DFT results

silylated SiO<sub>2</sub> (α-cristobalite, (101) face) with 2.4 –OSi(CH₃)₃ and 2.4 residual OH per nm², C atom (in C3H6O2; bonded to 2 O and C, and to C of the surface) of reacted EtCOOH (turned into C4H9O2 (with CH3 from the slab, on Si)), at a coverage of 0.61/nm² by r2SCAN+rVV10 (remark: one of several forms of this termination; other products may be lower) => bond length C-O 1.42 Å, bond length C-C 1.53 Å, bond length C-C (to the surface) 1.52 Å, height above the adsorbate-free surface's top heavy atom -0.3 Å